{"compound": "bare (0001) surface of α-Al₂O₃", "system": "reaction Al* + TaCl5(g) → [1 Ta in Al's place, with 2 Cl adsorbed]* + AlCl3(g) at a top Al atom (originally bonded to 3 O), 1.37 nm² cell", "method": "HSE06-D3(BJ)//r2SCAN+rVV10", "remark": "not checked against measurements", "energy change of the conversion reaction [eV]": -2.30}
{"compound": "unmodified β-Ga₂O₃(010) surface", "system": "reaction Ga* + TiF4(g) → [1 Ti in Ga's place, with 1 F adsorbed]* + GaF3(g) at a top Ga atom (originally bonded to 3 O), 1.37 nm² cell", "method": "r2SCAN+rVV10", "remark": "not checked against measurements; the surface is metastable, as it has a lower form", "energy change of the conversion reaction [eV]": 0.06}
{"compound": "clean bixbyite In₂O₃(111)", "system": "reaction In* + SiCl4(g) → [1 Si in In's place, with 1 Cl adsorbed]* + InCl3(g) at a top In atom (originally bonded to 5 O), 1.78 nm² cell", "method": "ωB97M-V//r2SCAN+rVV10", "remark": "not checked against measurements", "energy change of the conversion reaction [eV]": -2.10}
{"compound": "bare wurtzite ZnO(10-10)", "system": "reaction Zn* + NbCl5(g) → [1 Nb in Zn's place, with 3 Cl adsorbed]* + ZnCl2(g) at a top Zn atom (originally bonded to 3 O), 1.34 nm² cell", "method": "HSE06-D3(BJ)//r2SCAN+rVV10", "remark": "not checked against measurements", "energy change of the conversion reaction [eV]": -4.31}